Computed values

According to TASK, AgRhS2 [R-3m, #166] has a theoretical minimum direct band gap of 1.391 eV.

At the HSE06 level, NaCaP [P4/nmm, #129] shows a theoretical minimum direct band gap of 2.176 eV.

According to HSE06, BSe [Fmm2] has a theoretical minimum direct band gap of 3.969 eV.

According to HSE12s, Mg2Zn2S3Se [P3m1, #156] (uniaxial ε_[11-20] = +2%, ε_⊥ = 0) has a theoretical minimum direct band gap of 2.966 eV, a strain energy per atom of 2.708 meV per atom and a uniaxial stress σ (positive in tension) of 1.935 GPa.

At the r2SCAN+rVV10 level, YTeH [P-6m2] (-2.4% uniaxial strain along [0001]) shows a theoretical minimum direct band gap of 1.792 eV.

At the HISS level, ordered Hg0.5Zn0.5Te [I-42d, #122] (at 3 GPa) shows a theoretical minimum direct band gap of 1.586 eV.

At the BEEF-vdW level, Bi3AsS2Se4 [Cm, #8] shows a theoretical minimum direct band gap of 0.760 eV.

At the DD-r2SCANH level, CsZnInBr2Cl4 [C2, #5] shows a theoretical minimum direct band gap of 6.505 eV.

According to r2SCAN, ScInAlN3 [P3m1, #156] (under uniaxial strain of -2.25% in the [1-100] direction) has a theoretical minimum direct band gap of 2.531 eV.

At the LDA level, RbYS2 [R-3m, #166] (at 2 GPa) shows a theoretical minimum direct band gap of 2.647 eV.

According to PBEsol, CdPbSSe [P3m1] (on the lattice of CdHgSSe) has a theoretical minimum direct band gap of 1.081 eV.

According to LDA, YScGaN3 [P3m1, #156] (under uniaxial strain of +1% in the [1-100] direction) has a theoretical minimum direct band gap of 1.618 eV.